First-principles data

Q: What does r2SCAN+U give for MgPdV2O6 (P-1)?
A: The ρ_calc is 4.52 g/cc and the formation energy with respect to competing phases is 172 meV/atom.

Task: estimate the r2SCAN+rVV10 result for CoIr2S5 (P-1, triclinic).
Answer: ρ_calc 8.01 g/cc, formation energy with respect to competing phases 73 meV/atom, atomization energy per atom 4.91 eV/atom and DOS at the Fermi level 0.25 per eV per atom

Task: estimate the r²SCAN result for VPt2Al3 (Pmma, orthorhombic).
Answer: E_form -0.8 eV/atom

Q: What does r²SCAN give for NiPtCu (I4mm)?
A: The incompressibility is 204 GPa.